1. amorphous HfO2 with 6.7 OH/nm², reaction CF3COOH → O2CCF3* + H*, lateral cell area 1.19 nm², under 10 Pa of gas: transition-state theory on HSE06-D3(BJ)//r2SCAN+rVV10 (remark: r2SCAN+rVV10 missed its lab check on sticking probabilities; no saddle was found; one patch of a glass that a learned potential made; other bonds change too; the product can fall back, so it assumes a further step that takes 1 s) log10 of the net rate per site in s⁻¹ at 150 °C, for this reaction in the absence of competing ones 4.4, log10 of the net rate per site in s⁻¹ at 250 °C, for this reaction in the absence of competing ones 1.8, log10 of the net rate per site in s⁻¹ at 350 °C, for this reaction in the absence of competing ones -0.7, log10 of the net rate per site in s⁻¹ at 450 °C, for this reaction in the absence of competing ones -2.5
2. a-Si3N4 with 4.3 NH2/nm² and 4.3 NH/nm², reaction N-H* + MoCl5 → N-MoCl4* + HCl at a full inhibitor layer of 1,2-ethanedithiol (bound by ethanedithiol + NH2* → C2H5S2* + NH3; 3.4 per nm²), lateral cell area 1.16 nm², under 10 Pa of gas: transition-state theory on r2SCAN+rVV10 (remark: not checked against measurements; its edge-sharing tetrahedra may be unusually reactive; one patch of a glass that a learned potential made; the reference layer relaxed to a lower form; the slab has a lower form; with estimated vibrations) log10 of the net rate per site in s⁻¹ at 250 °C, for this reaction in the absence of competing ones -14.5, log10 of the net rate per site in s⁻¹ at 400 °C, for this reaction in the absence of competing ones -11.7, log10 of the net rate per site in s⁻¹ at 550 °C, for this reaction in the absence of competing ones -9.9